crystal; symmetry; case; theory; remark; result
bare (0001) surface of α-Al2O3; -; reaction AlCl3(N2H4)* + 3 H* (on O) → Al vacancy holding 3 H + AlCl3(N2H4)(g) at a top Al atom (originally bonded to 3 O), 1.37 nm² cell; RPBE//r2SCAN+rVV10; "not checked against measurements; a state may be metastable"; desorption energy of the etch product 1.14 eV
a free-standing (111) film of 5 cation layers cut from cubic (fluorite, Fm-3m) CeO2; -; in-plane lattice relaxed, with areas as cut, bare; r2SCAN+rVV10; "not checked against measurements; the k-mesh can miss a band edge"; electron affinity (from the bulk band edge, mean of both faces) 4.56 eV
Zn_6 on W(110)-(2×1)-O (0.5 ML, threefold hollow sites); -; lowest flat-lying form; r2SCAN+rVV10; the flat form isn't level; "shortest Zn-Zn distance within the cluster 2.52 Å; shortest distance to a surface O atom 2.21 Å; net Bader charge on the cluster 0.85 e; net Hirshfeld spin moment on the cluster 0.0 μB; adhesion energy against the free cluster frozen in this shape (positive if bound) 7.35 eV"
near-interface H interstitial at Al2SiO5 on GaN(0001); -; 2.5 Å into the amorphous Al2SiO5 from interface 1, the Ga face, (0001), of GaN against Al2SiO5, bonded to 1 O at charge +1, bonded to 1 Al + 1 Si at charge -1; HSE06; "one site in one model; one charge is only metastable; this method missed its lab check"; "transition level above valence band of GaN (+1/0) 5.29 eV; transition level below conduction band of GaN (+1/0) -2.08 eV; transition level above valence band of amorphous Al2SiO5 (+1/0) 6.11 eV; transition level below conduction band of amorphous Al2SiO5 (+1/0) -0.40 eV"
(10-10) face of beta-Si3N4 carrying 4.5 NH2 sites and 4.5 NH sites per nm²; -; band of the bend of NH bonded to two Si (2 modes per cell) at the reacting site before the step N-H* + Hf(NMe2)4 → N-Hf(NMe2)3* + HNMe2, 1.3 nm² cell; r2SCAN+rVV10; such values missed their lab check in r2SCAN+rVV10; "harmonic wavenumber (intensity-weighted mean) 1167 cm-1; harmonic wavenumber with D in place of H 972 cm-1"
hexagonal La2O3; -; Hf replacing La paired with an O vacancy (HfLa–VO), charge -3, spin 1, on the O site with 4 La at a mean 2.39 Å, about Cs symmetry, nucleus: La with 6 O at 2.40 to 3.03 Å, 3.69 Å from the atom with the most spin, mean of 2 alike; HSE06; "hardly checked against measurements for such a metal; the ground state is unsure; the orbital term is left out, and may be large; the isotropic part lacks core polarization"; "isotropic ¹³⁹La hyperfine coupling a 100 MHz; axial ¹³⁹La hyperfine coupling b (A∥ = a + 2b) 9.32 MHz"
diamond-cubic Ge; -; Zn at an interstitial site (Zn_i), at the measured lattice, charge +1, spin 1/2, about Td symmetry, nucleus: Ge with 4 Ge at 2.44 to 2.45 Å, 5.02 Å from the atom with the most spin, mean of 4 alike; r2SCAN on HSE06 geometries; "probably depends on the cell's size; the isotropic part lacks core polarization"; "isotropic ⁷³Ge hyperfine coupling a -34.0 MHz; axial ⁷³Ge hyperfine coupling b (A∥ = a + 2b) -2.88 MHz"
SiCl4 on the Co/Si-terminated (100) surface of CoSi at an initial CO coverage of 3.4 nm⁻²; -; 1.17 nm² cell; optB88-vdW//rev-vdW-DF2; the same calculation in rev-vdW-DF2 missed its lab check on clean surfaces; "adsorption energy (negative if bound) -0.95 eV; change in adsorption energy from the clean surface (positive if weaker) -0.23 eV"
beta-Ga2O3; C2/m; Si replacing Ga paired with an O interstitial (Si_Ga–O_i), charge +1, at a 4-fold site of Ga and a 3-fold site of O, Cs symmetry, local vibrational mode: the highest of 5, mainly a stretch of O-O; RPBE at r2SCAN's lattice; its lab check passed, but had no case like this; harmonic wavenumber 1018 cm-1
(0001) surface of AlN with three fluorine atoms for every four outermost aluminum atoms; -; "surface Al atom (bonded to 3 N, and to Cl of the adsorbate; 1.7 Å below the adsorbate-free surface's top heavy atom; one of 2 alike) beside intact adsorbed TiCl4, coverage 1.00 per nm²"; HSE06 ΔSCF on r2SCAN+rVV10 geometries; "its lab check passed, but had no case like this; the slab has an unscreened polarization field; the slab's own field lowers the top's lines by roughly 0.55 eV against the substrate's; a bond of the surface opens"; core-level Al 2p3/2 binding-energy shift (relative to the substrate's own line) 0.28 eV
low quartz (SiO2); -; C replacing Si paired with K at an interstitial site (C_Si–K_i), charge 0, spin 1/2, about C1 symmetry, nucleus: C with 3 O at 1.31 to 1.38 Å and 1 K at 3.04 Å, part of the defect and with the most spin; HSE06; -; "isotropic ¹³C hyperfine coupling a 479 MHz; axial ¹³C hyperfine coupling b (A∥ = a + 2b) 69.9 MHz; net spin on the atom (in its Voronoi cell) 0.667 electrons; net s spin on the atom (in its PAW sphere) 0.073 electrons; net p spin on the atom (in its PAW sphere) 0.342 electrons"
O_i near the a-HfO2/a-In3GaZn2O8 interface; -; 1.0 Å into the amorphous HfO2 from interface 1, bonded to 2 Hf + 1 O + 1 Zn at charge +2, bonded to 1 Hf + 1 In + 1 Zn at charge -2; HSE06; "one site in one model; includes a wider rearrangement of the stack; the defect moves or rebonds away from this site; not converged with the cell's size; this method missed its lab check"; effective correlation energy U (charge +1) 0.87 eV
gaseous V(NtBu)I3; -; name: (tert-butylimido)triiodovanadium; G0W0@ωB97X-D3(BJ)//ωB97X-D3(BJ); not checked against measurements; "binding energy of occupied level 1 (counted from the highest, with levels of like energy grouped) 9.1 eV; binding energy of occupied level 2 (counted from the highest, with levels of like energy grouped) 9.1 eV; binding energy of occupied level 3 (counted from the highest, with levels of like energy grouped) 10.2 eV; binding energy of occupied level 4 (counted from the highest, with levels of like energy grouped) 10.3 eV; binding energy of occupied level 5 (counted from the highest, with levels of like energy grouped) 10.7 eV; binding energy of occupied level 6 (counted from the highest, with levels of like energy grouped) 11.4 eV"
single Ti-for-Mo substitution in a freestanding 2H-MoS2 monolayer strained in plane to ε_xx = ε_yy = −2%; -; -; rev-vdW-DF2; such values missed their lab check; "transition level above valence band (-1/-2) 1.55 eV; transition level below conduction band (-1/-2) 0.26 eV; transition level relative to the vacuum level (-1/-2) -4.51 eV"
adsorbed Zn cluster of size n = 6 on Ir(111); -; lowest form found, unreacted with the surface; r2SCAN+rVV10; this method missed its lab check; "binding energy per atom against isolated adatoms (positive if bound) 0.20 eV; energy to detach one atom as an isolated adatom 0.40 eV; energy per atom relative to the bulk metal -0.59 eV; binding energy per atom against free atoms (positive if bound) 2.28 eV; energy to split into adsorbed clusters of 3 and 3 atoms 0.46 eV"
tetragonal HfSiO4; I41/amd; Si-on-Hf antisite defect paired with a Si-on-Hf antisite defect (SiHf–SiHf), in its lowest form at each charge; HSE06; not checked against measurements; "transition level above valence band (+1/0) 1.02 eV; pressure coefficient of the transition level's height above the valence band (+1/0) -128 meV/GPa; pressure coefficient of the transition level's depth below the conduction band (+1/0) 152 meV/GPa"